bilayer of PtSSe (Se-Pt-S from the bottom) on H-MoTe2 in AbA CbA stacking, bottom-up stacking notation, uppercase anions, strained into a commensurate 1×1 cell
functional: LDA
remark: not checked against measurements
energy of the valence band top measured from the vacuum level above: -6.011 eV
conduction-band minimum (CBM) measured from the upper-surface vacuum level: -5.034 eV

diamond (carbon), substitutional Zn atom (Zn(C)), charge -1, spin 1/2, about C3v symmetry, nucleus: C with 4 C at 1.53 to 1.54 Å, 3.73 Å from the atom with the most spin, mean of 3 alike
functional: PBEsol on HSE06 geometries
remark: a mean over unlike nuclei or directions
A_iso(¹³C): 4.20 MHz
dipolar ¹³C hyperfine coupling constant T (A∥ = a_iso + 2T): 1.08 MHz
N↑ − N↓ in the atom's Voronoi cell: 0.007 electrons

Mg on a Ni site at the Σ9 (221)[11̄0] symmetric tilt grain boundary of CsCl-structured NiAl, optimal segregation site, A = 0.74 nm² per solute atom
functional: r²SCAN
closest Mg-Ni separation at the solute atom: 2.39 Å
closest Mg-Al separation at the solute atom: 2.58 Å
Bader charge of solute Mg: 1.55 e
Mg solute Voronoi volume: 12.7 Å³

gallium zinc oxide (amorphous, 2 Ga per 1 Zn), O atom (bonded to 3 Ga and 1 Zn; 2.66 Å from the defect) at an O vacancy holding one H (charge +1; as H on metal; the missing O was bonded to 3 Ga; nearest metals Ga at 1.6 Å, Ga at 2.7 Å, Ga at 3.2 Å, Ga at 3.4 Å and Zn at 3.4 Å)
functional: r²SCAN
remark: such values missed their lab check; a learned potential made the glass
¹⁷O NMR quadrupolar coupling parameter C_Q: 3.07 MHz
electric-field-gradient (EFG) asymmetry η: 0.44

bimolecular gas-phase insertion step GeH₂ + SiH₂I₂ → GeH₃SiHI₂
functional: ωB97X-D3(BJ)
ΔS‡ (298 K, 1 bar, singlet path, relative to separated reactants): -149.1 J/(mol K)
ΔZPE‡ (singlet path, relative to separated reactants): 7.8 kJ mol⁻¹

a single Mg adatom on bare wurtzite ZnO(10-10)
functional: rev-vdW-DF2
remark: the same calculation in r2SCAN+rVV10 missed its lab check on metal adatoms; the adatom is metastable, as it's lower once it enters or rearranges the surface
Ead, free-atom reference (negative for exothermic adsorption): -1.962 eV

HfZrO4 (Pc), Al on Hf's site next to N on O's site, polar orthorhombic phase, Hf and Zr in alternate (001) planes, charge +3, spin 1/2, on the O site with 2 Hf and 1 Zr at a mean 2.11 Å, about C1 symmetry
functional: DD-PBE0 on HSE06 geometries
spin population summed over all Al atoms: 0.02 electrons
spin population summed over all Hf atoms: 0.00 electrons
spin population summed over all N atoms: 0.57 electrons
spin population summed over all O atoms: 0.39 electrons
spin population summed over all Zr atoms: 0.02 electrons

c-diindium trioxide, substitutional Co on the In site (Co(In)), 6-fold O-coordinated In site, mean distance 2.18 Å, total magnetic moment 1 μB for q = +1 and 2 μB for q = 0, metastable configuration for q = 0
functional: HISS
remark: a lower electronic state was found
generalized coordinate change ΔQ, charge states +1/0: 2.43 amu^½ Å
peak atomic displacement for the +1/0 charge-state pair: 0.28 Å

AlH(CH₃) on Al/Ir-terminated IrAl(110) with 7.8 preadsorbed Cl atoms/nm², slab cell with a surface area of 1.02 nm²
functional: rev-vdW-DF2
remark: this method missed its lab check on clean surfaces; the layer rearranges into a higher form than its reference, and a lower one may exist
formation energy relative to Al(s) and CH₄(g): -1.55 eV

ML SnS₂ atop polar ML CuBiP₂S₆, √3×√3 on 1×1, 30° twist, polar layer lattice-matched by strain, its polarization P directed away from SnS₂, contact at its Cu-free surface
functional: optB86b-vdW
remark: not checked against measurements; this method probably binds layers somewhat too strongly
interlayer cohesive energy: 19.23 meV/Å^2

vapor-phase conversion of PtH(CH₃)(CO)₂ and AlH₃ into PtH₂(CO)₂ and AlH₂(CH₃) by exchange of ligands
functional: PBE0-D3(BJ)//ωB97X-D3(BJ)
remark: not checked against measurements
enthalpy change of the reaction at 298 K: -53.1 kJ mol⁻¹

a-InGaZnO (In:Ga:Zn = 3:1:1), In atom (bonded to 5 O and 1 H; to 5 O without the defect; 2.00 Å from the defect) at an O vacancy with one H 3.9 Å away (charge -1; as H on metal; the missing O was bonded to 2 In and 1 Zn; the metals nearest to the vacant site are Ga at 1.1 Å, Zn at 1.8 Å, Zn at 2.0 Å, In at 3.3 Å and Zn at 3.4 Å)
functional: LAK on r²SCAN geometries
remark: such values missed their lab check, which had only other elements; a learned potential made the glass; it may ionize in a larger cell; metals trap two of the electrons, and in HSE06 such forms are almost never as stable as charge +1; the sign means little, as η is near 1
¹¹⁵In NMR quadrupolar coupling parameter C_Q: -130 MHz

anatase TiO2 with 2 In for Ti and 1 Mo for Ti in 8 formula units, lowest arrangement found, stress-free, space group P1, the ideal anatase cell's axes a ≤ b
functional: r²SCAN+rVV10
remark: this method missed its lab check; the cell is polar, so this may be a frozen ferroelectric's response
soft-mode fraction of the ionic dielectric constant along c: 0.15

gas-phase silylation Ni(Me-amd)2 + Si2H6 → Ni(Me-amd)(SiH3) + SiH3N(C(CH3)(NCH3))(CH3), Me-amd: N,N'-dimethylacetamidinate
functional: transition-state theory with Eckart tunneling on PW6B95-D3(BJ)//ωB97X-D3(BJ)
remark: not checked against measurements; needs a change of spin, so may be far slower; another path, which needs no crossing of spins, may set the rate; a far lower saddle may exist; another path may be far faster
decadic logarithm of the infinite-pressure rate coefficient in cm³ s⁻¹ molecule⁻¹ for the triplet route at 100 °C: -21.7
decadic logarithm of the infinite-pressure rate coefficient in cm³ s⁻¹ molecule⁻¹ for the triplet route at 200 °C: -20.2
decadic logarithm of the infinite-pressure rate coefficient in cm³ s⁻¹ molecule⁻¹ for the triplet route at 300 °C: -19.2
decadic logarithm of the infinite-pressure rate coefficient in cm³ s⁻¹ molecule⁻¹ for the triplet route at 400 °C: -18.4

clean RuAl(110) surface, ordered monolayer of the carboxylic acid C13H26O2 (R-COOH → RCOO* + ½ H2, R = dodecyl), coverage 3.99 molecules nm⁻², 1 per surface cell
functional: rev-vdW-DF2
remark: r2SCAN+rVV10's magnetism here may be an artefact
number of gauche dihedrals in the tail chains: 0 per cell
mean molecule–substrate bond count: 2 per molecule
average adsorbate–substrate bond length d(O–Ru): 2.12 Å

MgZnO₂ (Pmc21) with H replacing 3.12% of the O atoms, i.e. 1.3×10²¹ H atoms per cm³, ordered alloy, periodic array of neutral dopants, site beside 2 Mg and 2 Zn, at the undoped r2SCAN lattice, site symmetry m, no spin-orbit coupling
functional: r²SCAN
remark: the same calculation in HSE06 missed its lab check; another form is close in energy, and other methods may prefer it
optical mass for E ∥ a in the rigid-band model of the undoped crystal at matched electron density: 0.496 m_e
optical mass for E ∥ b in the rigid-band model of the undoped crystal at matched electron density: 0.516 m_e
conductivity effective mass along c (pristine host, rigid-band model, same electron density): 0.505 m_e

Ti vacancy on Si/Ti-terminated C54 TiSi2(100), simple bulk cut, cell setting with c > b > a
functional: RPBE
remark: not checked against measurements; may depend on the cell's size; may not be converged with the cell's size; this ideal face wouldn't be stable in equilibrium
E_f,eff (300 °C, stoichiometric bulk reference): -1.13 eV

the aqueous cleavage of the Sn-O bond of Sn(OH)-OSnOH (a cluster model of SnO) by HF2⁻, 3 further explicit waters, etchant at 1 mol/L, a path on which the metal first binds the new group
functional: ωB97M-V/SMD//B3LYP-D4
remark: this method missed its lab check; no saddle was found, so a constrained structure stands in for it; includes the metal's uptake of water; the metal may hold too few waters; forms with a further bridge, which can be much lower, were left out
ΔE(TS3, Sn–O cleavage) relative to isolated reactants: -147.2 kJ mol⁻¹

beta-Si3N4 (P63/m), interstitial Fe, in its lowest form at each charge
functional: DD-r²SCAN
remark: the supercell may bias an open shell's anisotropy; not checked against measurements
dE_f/dε_∥ ((001) biaxial strain, tension positive, charge state +1, EF = E_VBM): -49 meV/%
formation energy strain slope, uniaxial tension ∥ [100], q = +1, EF − E_VBM = 0: -14 meV/%

indium gallium oxide (amorphous, 2 In per 1 Ga), Ga atom (bonded to 4 O; 3.98 Å from the defect) at an O vacancy (charge +2; the missing O was bonded to 4 In; nearest metals In at 2.3 Å, In at 2.3 Å, In at 2.5 Å, In at 2.7 Å and Ga at 3.8 Å)
functional: LAK on r²SCAN geometries
remark: such values missed their lab check; a learned potential made the glass
⁷¹Ga QCC (C_Q): -15.5 MHz

gaseous Co(vtms)(CO)2(NO), name: dicarbonyl(nitrosyl)(vinyltrimethylsilane)cobalt
functional: binary-encounter-Bethe (BEB) theory on Hartree-Fock orbitals with an ωB97M-V threshold
remark: not checked against measurements; its ionization threshold is unsure; spin-contaminated
electron-impact TICS at 50 eV: 22.7 Å²
electron-impact TICS at 70 eV: 25.1 Å²
electron-impact TICS at 100 eV: 25.3 Å²
electron-impact TICS at 200 eV: 21.3 Å²
electron-impact TICS at 500 eV: 13.2 Å²
electron-impact TICS at 1000 eV: 8.16 Å²

gaseous Si(OMe)3(dmae), name: (2-dimethylaminoethoxy)trimethoxysilane
functional: G0W0@ωB97X-D3(BJ)//ωB97X-D3(BJ)
remark: not checked against measurements
negative of the energy of occupied level 21 relative to vacuum, counted from the highest, degenerate levels grouped: 21.2 eV
negative of the energy of occupied level 22 relative to vacuum, counted from the highest, degenerate levels grouped: 22.2 eV
negative of the energy of occupied level 23 relative to vacuum, counted from the highest, degenerate levels grouped: 22.7 eV
negative of the energy of occupied level 24 relative to vacuum, counted from the highest, degenerate levels grouped: 23.9 eV
negative of the energy of occupied level 25 relative to vacuum, counted from the highest, degenerate levels grouped: 28.5 eV
negative of the energy of occupied level 26 relative to vacuum, counted from the highest, degenerate levels grouped: 30.7 eV

cubic boron monoarsenide (BAs) (F4̄3m, No. 216), (112) antiphase boundary, supercell containing two inequivalent boundaries, period 30 Å
functional: HSE06 on r²SCAN geometries
remark: not checked against measurements
computed bandgap narrowing: 0.598 eV
valence band edge shift with respect to the perfect crystal: 0.152 eV
ΔEc relative to the perfect crystal (positive = higher in energy): -0.446 eV
computed energy gap Eg of the pristine crystal (no fault): 1.827 eV

the aqueous cleavage of the Si-Si bond of Si(SiH3)F2-SiH3 (a cluster model of silicon) by HF2⁻, 1 further explicit water, etchant at 1 mol/L, associative path
functional: PBE0-D3(BJ)/SMD//B3LYP-D4
remark: this method missed its lab check; the change with temperature is unreliable; with so few waters the barrier may be far off
log₁₀(k_TST/s⁻¹) per bond (80 °C, [etchant] = 1 M): 2.0

cubic trimolybdenum silicide (Mo₃Si) (Pm3̄n, No. 223), V_Mo–S complex, S with 6 Mo and 3 Si neighbors, incl. Mo vacancy formation, μ_S from H₂S with H₂ as product, μ_Mo from pure Mo
functional: r²SCAN+rVV10 on rescaled r²SCAN geometries
remark: not checked against measurements
dissolution energy neglecting zero-point vibrations: 2.19 eV
energy of dissolution (r2SCAN ZPVE included): 2.10 eV

gaseous ScCl3(OMe2), name: trichloro(dimethyl ether)scandium
functional: G0W0@ωB97X-D3(BJ)//ωB97X-D3(BJ)
remark: not checked against measurements
negative of the energy of occupied level 7 relative to vacuum, counted from the highest, degenerate levels grouped: 14.7 eV
negative of the energy of occupied level 8 relative to vacuum, counted from the highest, degenerate levels grouped: 15.4 eV
negative of the energy of occupied level 9 relative to vacuum, counted from the highest, degenerate levels grouped: 15.9 eV
negative of the energy of occupied level 10 relative to vacuum, counted from the highest, degenerate levels grouped: 18.1 eV
negative of the energy of occupied level 11 relative to vacuum, counted from the highest, degenerate levels grouped: 18.3 eV
negative of the energy of occupied level 12 relative to vacuum, counted from the highest, degenerate levels grouped: 23.1 eV

Si adsorbate on a stepped Rh(211) slab, Si at its most stable site, 1.4 atoms/nm²
functional: RPBE on rescaled rev-vdW-DF2 geometries
remark: the same calculation in rev-vdW-DF2 missed its lab check on pure metals
Si adsorption energy relative to bulk Si, negative when exothermic: -2.06 eV

Ga dangling bond (backed by three As) after H addition, near the Al₂O₃/In₀.₅Ga₀.₅As(110) interface, distance into In₀.₅Ga₀.₅As from interface 1: 1.1 Å (upper (110) face of In₀.₅Ga₀.₅As, Al₂O₃ overlayer)
functional: HSE06
remark: one site in one model; a lower structure may be missing; not checked against measurements
energy gain on capture of a free H atom (positive if bound) without change of the charge state 0: 2.92 eV
binding energy relative to an isolated H atom (positive if bound) with the Fermi level at the valence band maximum of In₀.₅Ga₀.₅As: 1.90 eV
BE w.r.t. free H atom (positive = bound, midgap EF in In₀.₅Ga₀.₅As): 2.16 eV
energy released on binding a free H atom with the Fermi level at the bottom of the In₀.₅Ga₀.₅As conduction band: 2.42 eV

hydroxylated tetragonal SrTiO3(001), SrO-ended, with 3.3 OH that bridge two Sr and 3.3 lattice OH per nm², band of the Ti-O stretch of OH bonded to two Sr and Ti (mixed with the symmetric Sr-O stretch of OH bonded to two Sr and Ti; skeletal bend at OH bonded to two Sr and Ti; 3 modes per cell), 1.2 nm² per periodic cell
functional: rev-vdW-DF2
remark: such values missed their lab check in r2SCAN+rVV10; the real surface's full reconstruction is left out; less sure, as it couples to atoms that were held
ω_harm (intensity-weighted mean): 462 cm-1

InN (space group P63mc) with 2.78% S occupancy of the N sites (8.9×10²⁰ S atoms per cm³), periodic dopants in charge state q = 0, undoped lattice parameters from r2SCAN, w/o SOC
functional: HSE06 on r²SCAN geometries
remark: this method missed its lab check
computed change in Eg with doping (host-like valence edge to host-like conduction edge): -0.030 eV

aluminium arsenide (AlAs), Al vacancy (V(Al)), net spin moment: 3 μB for charge 0, 2 μB for charge -1
functional: HISS
remark: the spin is unsure
generalized coordinate change ΔQ, charge states 0/-1: 3.90 amu^½ Å
peak atomic displacement for the 0/-1 charge-state pair: 0.22 Å

overall reaction WCl₆(g) + 3 CH₃CH₂OH(g) → W(s) + 3 CH₃CHO(g) + 6 HCl(g)
functional: rev-vdW-DF2
remark: this method missed its lab check, putting depositions too far uphill
reaction energy without zero-point or thermal corrections: 3.92 eV
Gibbs free energy of reaction at 200 °C and 1 bar partial pressure of each gas: -0.39 eV
Gibbs free energy of reaction at 300 °C and 1 bar partial pressure of each gas: -1.11 eV
Gibbs free energy of reaction at 400 °C and 1 bar partial pressure of each gas: -1.85 eV